r²SCAN+rVV10 gives an orthorhombic (Pca2_1) Hf0.5Zr0.5O2(001) ferroelectric capacitor with W(110) electrodes at zero bias (t = 8 cation planes, ordered alloy, bcc W lattice-matched to the film by strain, abrupt single-domain model, P counted from cubic fluorite and pointing bottom to top, interstitial O between planes 7 and 8 (cation planes, from the bottom), one per 79 Å² of interface, uncharged cell) (remark: not checked against measurements) an E_f of the added O vs. O2 at 0 K (uncorrected) of -2.64 eV, an electrons transferred from defect to bottom-electrode atoms (Bader) of -0.08, an electrons transferred from defect to top-electrode atoms (Bader) of -0.59 and a Bader charge of the added O of -1.27 e.